Simulation summary

PBE gives CdHgZnTe3 (cadmium mercury zinc telluride) (Imm2) (remark: without LO-TO splitting) a highest-frequency Γ mode without LO–TO splitting of 164 1/cm.
r2SCANh gives ordered In0.5Ga0.5Al2ScO6 (P-1) (remark: doubtful: it includes the strain energy of another functional's geometry) an InScAl2O6–GaScAl2O6 mixing energy (P21/c endmembers as reference) of 12.02 meV atom⁻¹.